r2SCAN+rVV10 predicts that 4H-SiC(112̄0), clean before adsorbing 22.4 F nm⁻² (1.07 nm² supercell) (remark: a rebuilt layer, which a real surface needn't reach) has a mean Bader charge before the modification (lifted surface Si bonded to 3 F of the added atoms) of 2.76 e, a mean Bader charge after the modification (lifted surface Si bonded to 3 F of the added atoms) of 3.28 e, a mean length of the intact back bonds to C before the modification (lifted surface Si bonded to 3 F of the added atoms) of 1.764 Å and a mean length of the intact back bonds to C after the modification (lifted surface Si bonded to 3 F of the added atoms) of 1.876 Å.
collision-limit rate theory on ωB97M-V//ωB97X-D3(BJ) gives the gas-phase oxidative addition RhH(PF3)3 + SiH2Cl2 → RhH2(SiHCl2)(PF3)3 (remark: this method missed its lab check on rates; no saddle was found, and the real rate may be far lower; may be far slower at low pressure) a log10 of an upper bound on the rate constant in cm³ molecule⁻¹ s⁻¹ (100 °C, high-pressure limit) of -9.6, a log10 of an upper bound on the rate constant in cm³ molecule⁻¹ s⁻¹ (200 °C, high-pressure limit) of -9.6, a log10 of an upper bound on the rate constant in cm³ molecule⁻¹ s⁻¹ (300 °C, high-pressure limit) of -9.5 and a log10 of an upper bound on the rate constant in cm³ molecule⁻¹ s⁻¹ (400 °C, high-pressure limit) of -9.5.
r2SCAN gives Si on Al's site next to Si on Al's site in theta-Al2O3 [C2/m] (charge 0, Cs symmetry, atom: one of the defect's two Si, with 4 O and 1 Si as neighbours) a single-atom (Einstein) wavenumber (stiffest axis, with all other atoms held) of 558 cm-1, a single-atom (Einstein) wavenumber (middle axis, with all other atoms held) of 527 cm-1 and a single-atom (Einstein) wavenumber (softest axis, with all other atoms held) of 448 cm-1.
G0W0@ωB97X-D3(BJ)//ωB97X-D3(BJ) predicts that gaseous Fe(cod) (name: (1,5-cyclooctadiene)iron) (remark: not checked against measurements; spin-contaminated) has a binding energy of occupied level 31 (counted from the highest, with levels of like energy grouped) of 23.8 eV and a binding energy of occupied level 32 (counted from the highest, with levels of like energy grouped) of 25.4 eV.
optB86b-vdW on r2SCAN geometries predicts that Nbᵢ in RhSi [Pnma] (remark: not checked against measurements; it pushes an atom of Rh off its site) has a solution energy (against bulk Nb) of 3.52 eV.
RPBE on r2SCAN+rVV10 geometries predicts that a shorted capacitor of tetragonal (P4mm) PbZr0.5Ti0.5O3 (001) between Rh(001) electrodes (16 cation planes thick, ending in (Zr,Ti)O2 below and PbO above, ordered alloy, fcc Rh strained to fit the film, single domain, at the bottom electrode) (remark: the same calculation in r2SCAN+rVV10 missed its lab check; the electrode is strained by up to 6.0%; an interface reacted; includes any change in the interface's bonding) has a change in the electron barrier on polarization switching (pointing away from the electrode minus toward it) of 0.68 eV.
PBEsol gives the band of the C-C stretch of CH bonded to two C and Ru (mixed with the bend of CH bonded to two C and Ru; the higher in wavenumber of 2 such; 2 modes per cell) at the reacting site after the step O-H* + RuCp2 → O-Ru(C5H5)* + CpH on hydroxylated monoclinic HfO2(-111), with 2.3 terminal OH and 2.3 bridging OH per nm² (1.3 nm² cell) (remark: not checked against measurements; the product may have lower forms) an infrared intensity (per cell, field normal to the surface) of 0.2 km/mol.
r2SCAN on HSE06 geometries gives an Al_Y-Ge_Y pair in cubic Y₂O₃ (charge 0, spin 1/2, on the Y site with 6 O at a mean 2.28 Å and the Y site with 6 O at a mean 2.28 Å, about C1 symmetry, nucleus: O with 3 Y at 2.17 to 2.25 Å, 2.58 Å from the atom with the most spin) (remark: this charge is never the stable one) a quadrupole coupling eQVzz/h of ¹⁷O of -2.01 MHz and a net spin on the atom (in its Voronoi cell) of 0.076 electrons.
PBEsol predicts that the coherent Ir(111)/Ru(0001) interface doped with P (one solute atom per 0.77 nm², with Ru strained 0.5% and 0.5% to fit a 1:1 surface-cell match at 0° rotation) (remark: the same calculation in r2SCAN missed its lab check; an idealized interface, with no sites tried inside the Ru; the conductor would break within itself first) has a Rice-Wang change in the work of separation per solute atom (negative if embrittling) (solute on the Ir fracture surface) of -3.24 eV.
rev-vdW-DF2 gives the band of the Hf-O stretch of O bonded to Hf and two In (one mode per cell) at the reacting site after the step HfCl4 → HfCl3* + Cl* on bare (111) surface of bixbyite In₂O₃ (1.8 nm² surface cell) (remark: not checked against measurements; the product may have lower forms) an infrared intensity (per cell, field normal to the surface) of 100 km/mol.
r2SCAN gives H interstitial in amorphous In-Zn-O (In:Zn = 1:2) (remark: a learned potential made the glass; the activation energy is too high, to judge by measurements) a standard deviation over samples of the long-range migration barrier from the deepest site (charge +1) of 0.17 eV.
r2SCAN+rVV10 predicts that polar Pca2₁ HfO₂ with cation-site fractions of 9.38% Al and 9.38% V (0 GPa, Hf₂₆Al₃V₃O₆₄ quasirandom supercell, single configuration, single domain, 1-axis on the long axis, 3-axis on the polarization vector as defined from cubic fluorite) (remark: not checked against measurements; functionals disagree widely) has a piezoelectric constant d33 of 1.7 pm/V and a piezoelectric constant d33,f of a clamped film (along c) of -3.38 pm/V.
PBEsol predicts that the band of the symmetric C-H stretch of CH3 bonded to Si (3 modes per cell) at the reacting site after the step O-H* + SiMe3(NMe2) → O-SiMe3* + HNMe2 on amorphous InGaZnO₄ surface with 6.9 OH groups per nm² (1.2 nm² surface cell) (remark: one small patch, and a learned potential made the glass; the product may have lower forms) has a mean length of the stretching bonds of 1.105 Å.
LAK with a full core hole on r2SCAN geometries gives an O atom (neighbours Zn at 1.95 Å (which has 4 O), Zn at 1.97 Å (4 O), Zn at 2.08 Å (5 O), Zn at 2.12 Å (5 O)) in amorphous In-Zn oxide (In:Zn = 1:3) (defect-free, quenched sample 7, rearranged to a lower form, 1 eV broadening, energy scale calibrated to ZnO's measured peak) (remark: such values missed their lab check; a learned potential made the glass) an onset of the O K-edge absorption (where the cross-section reaches 0.25 Mb) of 531.52 eV, a centroid of the O K-edge absorption (over 528 to 548 eV) of 538.52 eV, a peak energy of the O K-edge absorption (1st of 2 peaks) of 534.0 eV and a peak energy of the O K-edge absorption (2nd of 2 peaks) of 540.2 eV.
RPBE//rev-vdW-DF2 gives the reaction Ni(EtCp)2* → Ni(cyclo[C(CHCH3)CHCHCHCH])(EtCp)* + H* on Ni/Si-terminated NiSi(111) precovered with 5.2 Cl per nm² (1.54 nm² cell) (remark: the layer rearranges into a higher form than its reference, and a lower one may exist; the search may have missed a lower arrangement of the layer; any barrier to entering the layer is left out) an energy of the transition state relative to the gas-phase reactant of 1.48 eV.
HSE06-D3(BJ)//r2SCAN+rVV10 predicts that the reaction Al(CH3)3(g) → Al(CH3)2* + CH3* (dissociative adsorption; the two halves go to neighbouring atoms of two dimers in one row) at whichever two nearby dimer atoms give the lowest path (bare Si and bare Si) on adsorbate-free Si(001)-(2 × 1) (cell area 2.36 nm²) (remark: its k-points omit Γ, so the gap may be too wide) has a calculated gap of the thin slab with its surface states (before the step) of 0.94 eV, a highest occupied level of the slab (before the step, relative to vacuum) of -5.50 eV and a lowest unoccupied level of the slab (before the step, relative to vacuum) of -4.56 eV.
LAK on r2SCAN geometries predicts that an H atom (of a hydroxyl; nearest O at 0.968 and 2.21 Å; its O has Ga at 1.91 Å (which has 5 O), Ga at 1.98 Å (6 O)) at interstitial H (charge -1; as a hydroxyl; nearest metals Ga at 2.4 Å, Ga at 2.6 Å, Ga at 2.8 Å, Ga at 2.8 Å and Ga at 2.9 Å) in amorphous Ga2O3 (remark: such values missed their lab check, which had only other elements; a learned potential made the glass; metals trap two of the electrons) has a quadrupole coupling C_Q of ²H of 0.287 MHz and a field-gradient asymmetry η of 0.04.
TASK on r2SCAN+rVV10 geometries gives a wurtzite-structured Al₀.₆₇Sc₀.₃₃N(0001) thin film with ruthenium (0001) top and bottom electrodes shorted together (8 cation planes thick, ordered alloy with zigzag chains of the rarer cation, hcp Ru strained to fit the film, abrupt single-domain model, with 1/3 N removed for each outermost cation at its top interface, at the bottom electrode) (remark: the same calculation in r2SCAN+rVV10 missed its lab check; includes any change in the interface's bonding) a change in the electron barrier on polarization switching (pointing away from the electrode minus toward it) of -0.38 eV.
DD-r2SCAN gives Au_C in cubic diamond (C) (μ_tot(q = +1) = 2 μB, μ_tot(q = 0) = 3 μB) (remark: the spin is unsure; such values missed their lab check) an emission width at 0 K (electron capture at charge +1) of 0.17 eV and an emission width at 0 K (hole capture at charge 0) of 0.19 eV.
r2SCAN gives an O atom (bonded to 2 In, 1 Ga and 1 Zn; to 2 In and 1 Ga without the defect; 3.25 Å from the defect) at interstitial H (charge +1; as a hydroxyl; nearest metals Ga at 2.5 Å, Zn at 2.5 Å, Zn at 2.6 Å, In at 2.8 Å and Ga at 3.0 Å) in amorphous multicomponent oxide with In, Ga and Zn cations in a mole ratio of 1:2:1 (remark: such values missed their lab check; a learned potential made the glass) a quadrupole coupling C_Q of ¹⁷O of 2.42 MHz and a field-gradient asymmetry η of 0.87.
DD-RSH-CAM predicts that Cu_Mg in MgZn₇Se₈ [F4̄3m] (ordered alloy) (remark: less sure for a partly filled d or f shell; this method missed its lab check) has a transition level above valence band (0/-1) of 1.90 eV and a transition level below conduction band (0/-1) of 1.30 eV.
RPBE//rev-vdW-DF2 predicts that the elementary step CCHCHCHCO* + * → CHCHCHC* + CO* on Rh(100) has an activation barrier from the adsorbed reactant of 0.15 eV.
RPBE//rev-vdW-DF2 gives the reaction Co(tmeda)Cl2* → Co(tmeda)Cl* + Cl* on Si-terminated CoSi2(111) precovered with 6.1 I per nm² (1.49 nm² cell, tmeda: tetramethylethylenediamine) (remark: an adsorbed state may be short-lived; the layer rearranges into a higher form than its reference, and a lower one may exist; the search may have missed a lower arrangement of the layer; no saddle, and the path may rise further; the reactant is unbound in this method, so this means little) an energy of the proposed path's top above the adsorbed reactant of 2.19 eV.
r2SCAN predicts that an O vacancy with 2 N in place of 2 O beside it near the interface of amorphous Al2O3 on amorphous SiO2 (1.2 Å into the amorphous Al2O3 from interface 1) (remark: one site in one model; the glass itself may hold the carrier; includes a wider rearrangement of the stack; the same calculation in HSE06 missed its lab check) has a transition level above valence band of amorphous Al2O3 (+1/0) of 0.88 eV.